With r2SCAN+rVV10 shifted to the HSE06 gap, we obtain for Ba3NS (space group C2/c) a refractive index at long wavelengths of 3.12, an electronic permittivity of 9.75, a refractive index at 589 nm of 2.52, a birefringence at long wavelengths of 0.327, a birefringence at 589 nm of 0.413 and an onset of direct absorption at 1 per μm of 0.46 eV. Calculations on C8H12FNO4S (space group P-1) with r2SCAN+rVV10 shifted to the HSE06 gap yield a refractive index at long wavelengths of 1.65, an electronic permittivity of 2.71, a refractive index at 589 nm of 1.67, a birefringence at long wavelengths of 0.211, a birefringence at 589 nm of 0.233 and a Abbe number of 40. With r2SCAN+rVV10 shifted to the HSE06 gap, we obtain for C14H32B2CoO18 (space group P-1) a refractive index at long wavelengths of 1.61, an electronic permittivity of 2.58, a refractive index at 589 nm of 1.63, a birefringence at long wavelengths of 0.230, a birefringence at 589 nm of 0.253 and a Abbe number of 40. Calculations on Li3Ca2IrO6 (space group C2/m) with r2SCAN shifted to the HSE06 gap yield a refractive index at long wavelengths of 2.15, an electronic permittivity of 4.61, a refractive index at 589 nm of 1.28, a birefringence at long wavelengths of 0.087, a birefringence at 589 nm of 0.841 and an onset of direct absorption at 1 per μm of 1.82 eV. With r2SCAN+U+rVV10 shifted to the HSE06 gap, we obtain for TlMn2Br6 (space group P-31m) a refractive index at long wavelengths of 2.77, an electronic permittivity of 7.68, a refractive index at 589 nm of 1.66, a birefringence at long wavelengths of 0.133, a birefringence at 589 nm of 0.279 and an onset of direct absorption at 1 per μm of 0.83 eV. Calculations on Ba2Bi2Si4O13 (space group C2/c) with r2SCAN shifted to the HSE06 gap + spin-orbit coupling yield a refractive index at long wavelengths of 1.87, an electronic permittivity of 3.49, a refractive index at 589 nm of 1.91, a birefringence at long wavelengths of 0.046, a birefringence at 589 nm of 0.052 and a Abbe number of 31. Calculations on Ca4N2HBr (space group R-3m) with r2SCAN shifted to the HSE06 gap yield a refractive index at long wavelengths of 2.13, an electronic permittivity of 4.53, a refractive index at 589 nm of 2.24, a birefringence at long wavelengths of 0.053, a birefringence at 589 nm of 0.072 and a Abbe number of 13. With r2SCAN+rVV10 shifted to the HSE06 gap, we obtain for Tl2NbBr4Cl2 (space group C2/m) a refractive index at long wavelengths of 2.21, an electronic permittivity of 4.88, a refractive index at 589 nm of 2.24, a birefringence at long wavelengths of 0.059, a birefringence at 589 nm of 0.264 and an onset of direct absorption at 1 per μm of 1.74 eV. With r2SCAN+U+rVV10 shifted to the HSE06 gap, we obtain for MnGa2Br8 (space group C2/m) a refractive index at long wavelengths of 1.88, an electronic permittivity of 3.55, a refractive index at 589 nm of 1.93, a birefringence at long wavelengths of 0.072, a birefringence at 589 nm of 0.080 and a Abbe number of 27. With r2SCAN+U+rVV10 shifted to the HSE06 gap, we obtain for In2CrSnBr6 (space group P-1) a refractive index at long wavelengths of 2.22, an electronic permittivity of 4.91, a refractive index at 589 nm of 2.34, a birefringence at long wavelengths of 0.083, a birefringence at 589 nm of 0.110 and an onset of direct absorption at 1 per μm of 2.87 eV. With r2SCAN shifted to the HSE06 gap, we obtain for Ca3Dy2UN6 (space group C2/m) a refractive index at long wavelengths of 2.53, an electronic permittivity of 6.40, a refractive index at 589 nm of 2.72, a birefringence at long wavelengths of 0.122, a birefringence at 589 nm of 0.159 and a Abbe number of 8.3. With r2SCAN+U+rVV10 shifted to the HSE06 gap, we obtain for CsBa2VCl8 (space group P2/m) a refractive index at long wavelengths of 1.73, an electronic permittivity of 3.00, a refractive index at 589 nm of 1.76, a birefringence at long wavelengths of 0.027, a birefringence at 589 nm of 0.028 and a Abbe number of 30. With r2SCAN+rVV10 shifted to the HSE06 gap, we obtain for LiSrGdTe3 (space group Cmcm) a refractive index at long wavelengths of 2.68, an electronic permittivity of 7.16, a refractive index at 589 nm of 3.08, a birefringence at long wavelengths of 0.081, a birefringence at 589 nm of 0.228 and an onset of direct absorption at 1 per μm of 2.23 eV. Calculations on HgCrTeO6 (space group C2/c) with r2SCAN shifted to the HSE06 gap yield a refractive index at long wavelengths of 2.10, an electronic permittivity of 4.39, a refractive index at 589 nm of 2.17, a birefringence at long wavelengths of 0.136, a birefringence at 589 nm of 0.156 and a Abbe number of 17. With r2SCAN shifted to the HSE06 gap + spin-orbit coupling, we obtain for CsPbI2Cl (space group P4/mmm) a refractive index at long wavelengths of 2.37, an electronic permittivity of 5.64, a refractive index at 589 nm of 2.69, a birefringence at long wavelengths of 0.438, a birefringence at 589 nm of 0.694 and an onset of direct absorption at 1 per μm of 0.88 eV. Calculations on Nb2OsPtSn2 (space group I-42d) with r2SCAN shifted to the HSE06 gap yield a refractive index at long wavelengths of 4.36, an electronic permittivity of 19.0, a refractive index at 589 nm of 6.62, a birefringence at long wavelengths of 0.008, a birefringence at 589 nm of 0.089 and an onset of direct absorption at 1 per μm of 1.72 eV. Calculations on MgMn4Ta4Nb4O24 (space group P2) with r2SCAN+U shifted to the HSE06 gap yield a refractive index at long wavelengths of 2.37, an electronic permittivity of 5.60, a refractive index at 589 nm of 1.99, a birefringence at long wavelengths of 0.292, a birefringence at 589 nm of 0.542 and an onset of direct absorption at 1 per μm of 1.36 eV. Calculations on SrSnS3 (space group Cmcm) with r2SCAN shifted to the HSE06 gap yield a refractive index at long wavelengths of 2.67, an electronic permittivity of 7.15, a refractive index at 589 nm of 2.92, a birefringence at long wavelengths of 0.014, a birefringence at 589 nm of 0.039 and an onset of direct absorption at 1 per μm of 1.42 eV. Calculations on CaGaB3O7 (space group Cmme) with r2SCAN shifted to the HSE06 gap yield a refractive index at long wavelengths of 1.73, an electronic permittivity of 3.01, a refractive index at 589 nm of 1.75, a birefringence at long wavelengths of 0.031, a birefringence at 589 nm of 0.032 and a Abbe number of 83. With r2SCAN shifted to the HSE06 gap, we obtain for Sm2O2(CO3) (space group Cmcm) a refractive index at long wavelengths of 1.85, an electronic permittivity of 3.43, a refractive index at 589 nm of 1.88, a birefringence at long wavelengths of 0.090, a birefringence at 589 nm of 0.095 and a Abbe number of 51. With r2SCAN shifted to the HSE06 gap, we obtain for calcium metagermanate (space group P-1) a refractive index at long wavelengths of 1.74, an electronic permittivity of 3.02, a refractive index at 589 nm of 1.76, a birefringence at long wavelengths of 0.011, a birefringence at 589 nm of 0.012 and a Abbe number of 49. Calculations on elemental silicon (space group I-43m) with r2SCAN shifted to the HSE06 gap yield a refractive index at long wavelengths of 3.24, an electronic permittivity of 10.5, a refractive index at 589 nm of 3.73, an onset of direct absorption at 1 per μm of 2.06 eV, a computed onset above band gap of 0.14 eV and an onset of direct absorption at 10 per μm of 2.80 eV. Experiment gives Si (Fd-3m) a refractive index of 3.48 (at 1550 nm). Experiment gives Si (diamond, Fd-3m) an electronic permittivity of 11.9 (298 K). With r2SCAN+U shifted to the HSE06 gap, we obtain for Bi2NiMnO6 (space group R3) a refractive index at long wavelengths of 2.63, an electronic permittivity of 6.90, a refractive index at 589 nm of 2.84, a birefringence at long wavelengths of 0.055, a birefringence at 589 nm of 0.076 and an onset of direct absorption at 1 per μm of 2.64 eV. Calculations on C13H9Cl2NO3S (space group P-1) with r2SCAN+rVV10 shifted to the HSE06 gap yield a refractive index at long wavelengths of 1.78, an electronic permittivity of 3.18, a refractive index at 589 nm of 1.83, a birefringence at long wavelengths of 0.243, a birefringence at 589 nm of 0.276 and a Abbe number of 25.